First-principles data

An arsenic substitutional on oxygen in alpha-Ga2O3 (space group R-3c) (charge +5, As relaxed off the site, like an interstitial beside a vacancy, no free-carrier scattering, averaged over directions) was studied in HSE06 (partly with r2SCAN force constants) + T-matrix and Boltzmann transport (remark: the same calculation in r2SCAN missed its lab check on dopants that give free carriers; the defect's scattering is probably a little low; rough, as it's largely extrapolated to long waves; rough, as a distortion around the defect is nearly unstable), where its lattice thermal conductivity at 300 K (1e21 defects/cm³) equals 3.06 W/(m K).
A Zn atom (bonded to 4 O at 1.88 to 2.03 Å) in amorphous Ga-Zn oxide (Ga:Zn = 2:1) (defect-free, quenched sample 6) was studied in r2SCAN with semicore states (remark: such values missed their lab check; a learned potential made the glass), where its quadrupole coupling C_Q of ⁶⁷Zn equals -23.8 MHz.
Within rev-vdW-DF2, an ordered monolayer of the amine C12H27N (R-NH2 → RNH2*, R = dodecyl) on bare tetragonal SrTiO3(001), TiO2-ended (3.3 molecules per nm², 1 per cell) (remark: this kind of calculation missed its lab check; such changes were mostly too negative) is found to have a change in work function on coating (the step in the vacuum level, with no band bending) of -2.24 eV.
the gas-phase reaction CuCl → Cu + Cl was studied in a collision-limit estimate on CCSD(T)//PBE0-D3(BJ) (remark: not checked against measurements; the program warned about an electronic state), where its log10 of an upper bound on the high-pressure rate constant in s⁻¹ (200 °C) equals -25.3, its log10 of an upper bound on the high-pressure rate constant in s⁻¹ (300 °C) equals -18.3 and its log10 of an upper bound on the high-pressure rate constant in s⁻¹ (400 °C) equals -13.4.
Within RPBE//rev-vdW-DF2, loss of NH3 from Mo(N(CH3)2)4(NH3)* to give Mo(N(CH3)2)4* + NH3* on Mo/N-terminated β-Mo2N(001) (remark: this method puts whole depositions too far uphill; the program warned about an electronic state) is found to have a reaction energy (each species adsorbed separately) of -1.14 eV.
Within HSE06 hybrid DFT, a strontium substitutional on gallium in wurtzite GaN (space group P63mc) (charge +1, spin 1, about Cs symmetry, nucleus: Ga with 4 N at 1.91 to 1.99 Å, 1.99 Å from the atom with the most spin, mean of 2 alike) (remark: the isotropic part lacks core polarization) is found to have an isotropic ⁶⁹Ga hyperfine coupling a of -36.4 MHz and an axial ⁶⁹Ga hyperfine coupling b (A∥ = a + 2b) of -1.14 MHz.
Within r2SCAN meta-GGA, an O atom (bonded to 2 In, 1 Ga and 1 Zn; 3.22 Å from the defect) at an O vacancy (charge +2; the missing O was bonded to 1 In, 2 Ga and 1 Zn; nearest metals Zn at 2.4 Å, Ga at 2.5 Å, In at 2.8 Å, Ga at 2.9 Å and Ga at 3.5 Å) in amorphous phase of In-Ga-Zn-O with 3:2:1 cation stoichiometry (remark: such values missed their lab check; a learned potential made the glass) is found to have a quadrupole coupling C_Q of ¹⁷O of -2.90 MHz and a field-gradient asymmetry η of 0.72.
WOCl3F + HF → WOCl2F2 + HCl (gas-phase protonolysis) was studied in transition-state theory with Eckart tunneling on PBE0-D3(BJ)//ωB97X-D3(BJ) (remark: the same calculation in ωB97M-V missed its lab check on rates), where its log10 of the rate constant in cm³ molecule⁻¹ s⁻¹ (100 °C, high-pressure limit) equals -16.9, its log10 of the rate constant in cm³ molecule⁻¹ s⁻¹ (200 °C, high-pressure limit) equals -16.1, its log10 of the rate constant in cm³ molecule⁻¹ s⁻¹ (300 °C, high-pressure limit) equals -15.6 and its log10 of the rate constant in cm³ molecule⁻¹ s⁻¹ (400 °C, high-pressure limit) equals -15.2.
Within r2SCAN meta-GGA, Al on a Hf site at the (110) twin boundary of monoclinic HfO2 (substituting for Hf 2.0 Å from the boundary plane, charge -1, one solute atom per 1.15 nm²) (remark: not checked against measurements; no finite-size charge correction) is found to have a segregation energy from a substitutional site in bulk HfO2 (negative if bound) of -0.12 eV.
Within RPBE, an ordered alloy formed by replacing 1 out of every 16 W atoms with Ni in W (space group Im-3m) (neutral W15Ni cell of symmetry Pm-3m, in tension along [100], other stresses relaxed) (remark: not checked against measurements; earlier instabilities weren't tested) is found to have an ideal tensile strength (first peak of the true stress) of 22.0 GPa, an engineering tensile strain at the peak stress of 12.5 % and a change in the ideal tensile strength from the pure host's of -19.8 %.
Within GGA-PBEsol, cleavage along a (100) plane doped with P at Fe sites in Fe (space group Im-3m) (3.22 P per nm² or 1 per 4 primitive cells of the plane, neutral cell, cut between atomic planes 1.39 Å apart, with P in the crystal before cleaving) is found to have a Bader charge of P of -0.59 e, a shortest P-Fe distance of 2.392 Å, a magnetic moment of P of 0.02 μB and an expansion normal to the sheet of -0.03 Å.
Within HSE06 on r2SCAN+rVV10 geometries, Ca-doped monoclinic Hf0.5Zr0.5O2 (P21/c) with Ca on 6.25% of cation sites and charge-compensating vacancies on 3.12% of O sites (clamped to the polar phase's (111) plane at 0% biaxial strain, in its own lowest orientation, one quasi-random Hf15Zr15Ca2O62 cell) (remark: not checked against measurements; the monoclinic phase is strongly distorted) is found to have a highest filled level relative to the polar Pca21 film's (aligned at the anions) of -0.05 eV and a lowest empty level relative to the polar Pca21 film's (aligned at the anions) of 0.11 eV.
[Au(C3H4N2)2(H2O)2]3+ in water (square planar, singlet, ligand bound by 2 ring N, protonated at ring N ×2; ligand, in any protonation state: pyrazole) was studied in ωB97M-V/SMD//B3LYP-D4 with no outer waters, where its intrinsic atomic orbital charge on Au equals 1.51 e, its mean intrinsic atomic orbital charge per pyrazole ligand equals 0.47 e, its mean intrinsic atomic orbital charge per water ligand equals 0.28 e and its intrinsic atomic orbital charge on the most positive H equals 0.476 e.
Within optB86b-vdW on r2SCAN geometries, iron diffusion by exchange with a vacancy in MoP (space group P-6m2) (on Mo's site, paired with a vacancy of Mo) is found to have a magnetic moment of Fe (at the transition state) of 1.30 μB.
CH3O adsorbed on Ru(0001) precovered with 5.9 Cl per nm² (1.02 nm² cell) was studied in rev-vdW-DF2, where its shortest bond from adsorbate O to surface Ru equals 2.10 Å, its C-H bond length within the adsorbate equals 1.10 Å and its C-O bond length within the adsorbate equals 1.44 Å.
Within RPBE//rev-vdW-DF2, the reaction Zr(cyclo[C(CH2)CHCHCHCH])* → Zr* + cyclo[C(CH2)CHCHCHCH]* on Si-terminated ZrSi2(021) (axes c < a < b) (remark: a much lower path may exist) is found to have an activation barrier from the adsorbed reactant of 2.68 eV.